First-principles data

TaRbO3 [No. 148], on the lattice of KTaO3 | hybrid DFT (HSE06) | computed direct band gap 6.160 eV
GaAl2P2Sb [I-4m2] | rSCAN | computed E_gap 1.27 eV
InMo3 [No. 223] | DFT-PBEsol (remark: without LO-TO splitting) | maximum zone-center phonon frequency (no LO-TO splitting) 242 cm^-1
TaSe2H [R3m], on the lattice of TaS2H | rVV10 | computed direct band gap 1.766 eV
GeBi2S2Te2 [No. 160] | optB88-vdW | shear modulus (VRH average) 20.81 GPa | Hill-averaged Young's modulus 51.83 GPa | elastic constant C11 81.12 GPa | elastic constant C12 23.54 GPa | elastic constant C13 21.89 GPa | elastic constant C33 34.89 GPa
Ga2AsSb [No. 8], -1.5% uniaxial strain along [100] | CAM-B3LYP | computed E_gap 3.00 eV [measured: unstrained GaAs0.5Sb0.5 (alloy, F-43m): band gap 0.81 eV]
Ag2Rh5 [I4/mmm], +3% uniaxial strain along [001] | hybrid DFT (HSE06) | average volume per atom 14.8 Å^3/atom
hexagonal Ga2S3 | HSEsol | computed direct band gap 2.845 eV [measured: Ga2S3 (Cc): band gap 2.8 eV]
Al5In2P3As4 [No. 160], -3% uniaxial strain along [0001] | r2SCAN+D4 | average volume per atom 22.7 Å^3/atom
GaHf3 [No. 223] | PET-OMAD-S (machine-learned potential) | average volume per atom 19.6 Å^3/atom
2H-NiBaO3 [No. 194], -1% uniaxial strain along [0001] | DFT-PBEsol | energy relative to the unstrained structure 0.989 meV atom⁻¹ | applied uniaxial stress (σ > 0 for tension) -2.468 GPa
GeSi3 [P-6m2] | GFN1-xTB (tight binding) | lowest q = 0 optical phonon frequency ν_opt (minus sign if imaginary) 61.92 cm^-1